First-principles data

At the r²SCAN level, Sr3AuIn [C2/m] shows a stiffness coefficient c46 of -0.5 GPa.
According to r²SCAN, ZrCo2Cu [P4/mmm] has a free-carrier plasma energy without interband screening of 3.61 eV, a smallest principal value of unscreened ħω_p of 3.23 eV, a lowest bulk plasmon energy of 15.46 eV, a solar absorptance α_s (opaque) of 41 %, a T_vis of a 10 nm film of 11 % and a width of the hyperbolic region of 0.00 eV.
At the r²SCAN level, Mn4GaSiC2 [P-6m2] shows a Mn 3d PDOS at E_F (states/eV/Mn atom) of 0.70, a Ga 4s PDOS at E_F (states/eV/Ga atom) of 0.020, a Ga 4p PDOS at E_F (states/eV/Ga atom) of 0.12, a Si 3p PDOS at E_F (states/eV/Si atom) of 0.20 and a C 2p PDOS at E_F (states/eV/C atom) of 0.12.
At the r²SCAN level, α-copper indium selenide shows a λ at the reflectance dip of 400 nm and a minimum reflectance of the dip of 23 %.
At the r²SCAN level, TiCuZnSn [Pmmm] shows a shortest Cu–Zn distance of 2.80 Å and a shortest Ti–Sn distance of 2.80 Å.
At the r²SCAN level, Ni8GeP2 [Immm] shows a plasma energy ħω_p of 3.26 eV, an rms band velocity at the Fermi level of 2.71 ×10⁵ m/s, a λ × ρ_0 of 14.0 ×10⁻¹⁶ Ω m², a ħω_p,min of 2.74 eV, a largest principal plasma frequency of 3.83 eV and a ρ × λ (best axis) of 10.9 ×10⁻¹⁶ Ω m².
According to r²SCAN, Sc2MnAl [P4/mmm] (remark: metallic, and in good metals electrons carry most of the heat) has a Pugh's ratio B/G of 1.56, a compressional wave velocity of 6.05 km/s, a sound velocity v_T (shear mode) of 3.56 km/s, an average acoustic velocity of 3.94 km/s, a θ_D of 437 K and a minimum lattice thermal conductivity of 1.0 W/(m·K).
According to r²SCAN, Ni2CuGa [Fm-3m] (remark: elastically unstable) has a theoretical density of 9.19 g/cm^3.
At the r²SCAN level, Zr2V3Ru [P63/mmc] shows a plasma energy ħω_p of 2.80 eV, an rms band velocity at the Fermi level of 2.60 ×10⁵ m/s, a λ × ρ_0 of 17.9 ×10⁻¹⁶ Ω m², a ħω_p,min of 2.67 eV, a largest principal plasma frequency of 2.86 eV and a ρ × λ (best axis) of 17.0 ×10⁻¹⁶ Ω m².
According to r²SCAN, BaNiIrSi2 [I-4m2] (remark: metallic, and in good metals electrons carry most of the heat) has a Pugh's ratio B/G of 2.04, a compressional wave velocity of 4.06 km/s, a sound velocity v_T (shear mode) of 2.21 km/s, an average acoustic velocity of 2.46 km/s, a θ_D of 270 K and a minimum lattice thermal conductivity of 0.64 W/(m·K).
According to r²SCAN, SrY3Ru [P63/mmc] has an average Bader charge of Sr of 1.01 e, an average Bader charge of Y of 0.58 e and an average Bader charge of Ru of -2.73 e.
According to r²SCAN, Ba(XeF2)5(AsF6)2 [Fmmm] has a mean Bader atomic volume of barium of 23.1 Å³, a mean Bader atomic volume of arsenic of 5.0 Å³, a mean Bader atomic volume of xenon of 33.8 Å³ and a mean Bader atomic volume of fluorine of 15.4 Å³.